DFT results

Calculations on the reaction Hf(N(CH3)2)2(NH3)* → Hf(N(CH3)2)(NH3)* + N(CH3)2* on Hf/N-terminated HfN(100) with rev-vdW-DF2 (remark: the program warned about an electronic state) yield a TS Hf···N distance (bond cleavage) of 3.38 Å, a transition-state imaginary-mode wavenumber with immobile slab atoms, sign dropped of 121 cm⁻¹, a total net Bader charge of the adsorbed species in the TS geometry of -0.55 e and a ZPE correction to Ea,fwd of -0.05 eV.